## Cu2InBS4 in I-42m
AFQMC on cohesion (with the RPA's size correction) results
E_coh (AFQMC): 4.06 eV atom⁻¹
correlation fraction of the cohesive energy (E_coh^corr/E_coh): 45 %